First-principles data

[DFT-PBE] NaV2O5 (space group Pmmn), initialized as orthorhombic Pmn2_1: net magnetic moment μ = 0.12 μB/atom